Calculated properties

N12 gives NaCuMnSe2 (space group Cm) (+1.6% biaxial strain in the (001) plane) a maximum site-projected spin moment of 3.954 μ_B.
HSEsol predicts that 6R-TaSe2 (space group R3m) (under biaxial strain of +1% in the (0001) plane, other dimensions fixed) has a DOS within ~0.2 eV of EF of 0.496 states/eV per atom.
r2SCAN gives MnAl2Mg2S6 (space group C2/m) an electron effective mass m* of 0.59 mₑ.
r2SCAN+D3(BJ) predicts that C14H14B2N2O12Pt (space group P-1) (at 4.5 GPa) has a lowest zone-center optical phonon frequency (negative if imaginary) of 44.72 cm⁻¹.